Calculated properties

CsRbGeO3 in C2/m by DFT-r2SCAN → Ge–O nearest-neighbor distance 1.72 angstrom, Rb–O nearest-neighbor distance 2.83 angstrom, Cs–O nearest-neighbor distance 3.02 angstrom
monoclinic La6IrPt2N in #14 by DFT-r2SCAN → La–N nearest-neighbor distance 2.56 angstrom, La–Ir nearest-neighbor distance 2.83 angstrom, La–Pt nearest-neighbor distance 2.95 angstrom
Ba4GaNb3O12 in Im-3m by DFT-r2SCAN → Nb–O nearest-neighbor distance 2.03 angstrom, Ga–O nearest-neighbor distance 2.04 angstrom, Ba–O nearest-neighbor distance 2.88 angstrom
rhombohedral NaNi3(CO3)4 in #155 by r2SCAN+U → C–O nearest-neighbor distance 1.27 angstrom, Ni–O nearest-neighbor distance 1.99 angstrom, Na–O nearest-neighbor distance 2.39 angstrom
orthorhombic PbH4Se in #63 by r2SCAN+rVV10 → shortest H–H bond length 0.75 angstrom, Pb–Se nearest-neighbor distance 2.81 angstrom
LaCe3Se4 in Cmmm by r2SCAN+rVV10 → Ce–Se nearest-neighbor distance 2.99 angstrom, La–Se nearest-neighbor distance 3.03 angstrom
trigonal EuMgZnN2 in #156 by DFT-r2SCAN → Mg–N nearest-neighbor distance 2.12 angstrom, Zn–N nearest-neighbor distance 2.12 angstrom, Eu–N nearest-neighbor distance 2.63 angstrom
tetragonal KCmTe4 in #125 by r2SCAN+rVV10 → shortest Te–Te bond length 2.80 angstrom, shortest Cm–Te bond length 3.24 angstrom, K–Te nearest-neighbor distance 3.61 angstrom
BaAu5Ga2 in Immm by DFT-r2SCAN → Au–Ga nearest-neighbor distance 2.52 angstrom, Ba–Au nearest-neighbor distance 3.47 angstrom
tetragonal Hf3Rh in #123 by DFT-r2SCAN → Hf–Rh nearest-neighbor distance 2.82 angstrom, shortest Hf–Hf bond length 3.09 angstrom
monoclinic Ca2CuWO6 in #14 by r2SCAN+U → W–O nearest-neighbor distance 1.91 angstrom, Cu–O nearest-neighbor distance 1.93 angstrom, Ca–O nearest-neighbor distance 2.32 angstrom
monoclinic CsBaCr3F12 in #15 by r2SCAN+U → Cr–F nearest-neighbor distance 1.86 angstrom, Ba–F nearest-neighbor distance 2.62 angstrom, Cs–F nearest-neighbor distance 3.20 angstrom
K4PuO5 in P-1 by r2SCAN+U → Pu–O nearest-neighbor distance 1.98 angstrom, K–O nearest-neighbor distance 2.60 angstrom
orthorhombic Ba3Cu6Ga5 in #71 by DFT-r2SCAN → Cu–Ga nearest-neighbor distance 2.49 angstrom, shortest Cu–Cu bond length 2.51 angstrom, Ba–Cu nearest-neighbor distance 3.31 angstrom, shortest Ba–Ba bond length 3.42 angstrom
tetragonal ScGa2Al in #123 by DFT-r2SCAN → Ga–Al nearest-neighbor distance 2.87 angstrom, Sc–Ga nearest-neighbor distance 2.87 angstrom
monoclinic Rb3Sm2HoTe6 in #12 by r2SCAN+rVV10 → Ho–Te nearest-neighbor distance 3.09 angstrom, Sm–Te nearest-neighbor distance 3.15 angstrom, Rb–Te nearest-neighbor distance 3.60 angstrom